Task: estimate the r2SCAN molecular dynamics result for one impact of a neutral 15 eV Ar atom on clean GaN(10-10) (0 K slab, normal-incidence trajectory whose line lies 1.79 Å from N at the top and 1.80 Å from Ga 0.3 Å under the top) (remark: not checked against measurements; one trajectory, not a mean).
Answer: Ar kinetic energy after reflection 4.19 eV, percentage of initial kinetic energy retained by the reflected argon 27.9 %, exit angle of the scattered Ar from the surface normal 12 degrees and scattering angle θ of reflected argon (from the direction of incidence) 168 degrees

Q: What does r2SCAN molecular dynamics give for one impact of a neutral 25 eV Ar atom on free-standing single-layer hexagonal BN (incident along the normal, aimed at a point 0.1 Å from the highest B atom, on a line that passes 0.10 Å from B at the top and 1.38 Å from N at the top, slab at 0 K) (remark: not checked against measurements; one trajectory, not a mean)?
A: The Ar kinetic energy after reflection is 0.83 eV, the percentage of initial kinetic energy retained by the reflected argon is 3.3 %, the exit angle of the scattered Ar from the surface normal is 1 degrees and the scattering angle θ of reflected argon (from the direction of incidence) is 179 degrees.

Q: What does r2SCAN molecular dynamics give for one impact of a neutral 25 eV Ar atom on amorphous SiO2 slab bearing 1.4 free OH groups per square nanometer (incident along the normal, aimed at a point 0.1 Å from the highest Si atom, on a line that passes 1.28 Å from O at the top and 1.96 Å from H 0.1 Å above the top, slab at 0 K) (remark: not checked against measurements; the total energy wasn't well conserved; one trajectory, not a mean; a learned potential made the glass)?
A: The Ar kinetic energy after reflection is 3.37 eV and the percentage of initial kinetic energy retained by the reflected argon is 13.5 %.

Q: What does r2SCAN molecular dynamics give for one impact of a neutral 25 eV Ar atom on (100)-oriented silicon with 13.5 × 10¹⁴ chlorine atoms/cm² added to its bare p(2×2) asymmetric-dimer surface (incidence along the surface normal, lateral distance 1.76 Å to the Cl atom 2.7 Å below the top and 1.50 Å to the Si atom 7.7 Å below the top, slab temperature 0 K) (remark: not checked against measurements; one trajectory, not a mean)?
A: The Ar kinetic energy after reflection is 0.93 eV, the percentage of initial kinetic energy retained by the reflected argon is 3.7 %, the exit angle of the scattered Ar from the surface normal is 28 degrees and the scattering angle θ of reflected argon (from the direction of incidence) is 152 degrees.